Q: What does PBEsol give for the band of the rock of NH2 bonded to N (mixed with the bend of NH bonded to Mo and N; wag of NH2 bonded to two Si; one mode per cell) at the reacting site after the step N-MoF5* + N2H4 → N-MoF4(NHNH2)* + HF (earlier: MoF6 binds at N-H and loses F as HF; one surface proton had also moved) on β-Si3N4(0001) functionalized with NH2 at 6.0/nm² and NH at 6.0/nm² (cell area 1.5 nm²) (remark: not checked against measurements; the product may have lower forms)?
A: The IIR per cell (E ⊥ surface) is 7.6 km/mol.

Task: estimate the rev-vdW-DF2 result for the band of the antisymmetric deformation of CH3 bonded to O (4 modes per cell) at the reacting site after the step O-Hf(OMe)3* → O-HfH(OMe)2* + H2C=O (earlier: Hf(OMe)4 monomer binds at O-H and loses OMe as MeOH) on low-cristobalite SiO2(101) (single-silanol coverage: 4.9 nm⁻²) (cell area 1.6 nm²) (remark: not checked against measurements; the product may have lower forms).
Answer: IIR per cell (E ⊥ surface) 9.5 km/mol

Q: What does r²SCAN+rVV10 give for the band of the bend of CH bonded to two C and Ru (mixed with the C-C stretch of CH bonded to two C and Ru; the 2nd highest in wavenumber of 7 such; 2 modes per cell) at the reacting site after the step RuCp2 → Ru(C5H5)* + C5H5* on clean Ru(0001) surface (cell area 1.0 nm²) (remark: not checked against measurements; the product may have lower forms)?
A: The IIR per cell (E ⊥ surface) is 0.0 km/mol.

Q: What does r²SCAN+rVV10 give for the band of the antisymmetric Ge-H stretch of GeH2 bonded to two Ge (mixed with the Ge-H stretch of GeH2 bonded to Ge; one mode per cell) at the reacting site after the step Ge2H6(g) → Ge2H5* + H* (at the two atoms of one dimer (bare Ge and bare Ge)) on bare Si(001)-2×1 (cell area 2.4 nm²) (remark: not checked against measurements; the product may have lower forms)?
A: The IIR per cell (E ⊥ surface) is 0.5 km/mol.